## La3Li3Sb4 (I-43d)
MACE-MPA-0 (machine-learned potential) results
bulk modulus K: 39 GPa

## Mg4Pt4ZnIn3 (P-43m)
SevenNet-l3i5 (machine-learned potential) results
bulk modulus K: 79 GPa

## Ag3Sb (P63/mmc)
DFT (r2SCAN) results
bulk modulus K: 87 GPa

## Au4Ag3Al (P4/mmm)
EAM (force field) results
remark: doubtful: it relaxed to a cell whose proportions differ from the given one's by over 8%
bulk modulus K: 131 GPa